Computed values

Hf1 N2 Zn1 (space group #33), He$_{\mathrm{i}}$
functional: DFT (r2SCAN)
He binding energy (one added atom): -1.40 eV
relaxation volume of one He interstitial: 2.9 Å^3
net spin moment change of the simulation cell after inserting one helium atom: 0.00 μ_B

C6 Mo2 Sb2 Ti7 (space group #12)
functional: DFT (r2SCAN)
D$_{calc}$: 6.14 g/cm³
signed distance to the hull of all other phases (positive above): 44 meV atom⁻¹
cohesive energy of the solid: 6.30 eV atom⁻¹
electronic DOS g(E$_{F}$): 0.48 per eV per atom

Ti3Zn2O (space group P4132)
functional: DFT (r2SCAN)
G: 101 GPa
modulus of elasticity: 248 GPa

As16 Ca7 Mn16 Zn1 (space group #156)
functional: DFT (r2SCAN)
volume per atom: 21.4 Å^3/atom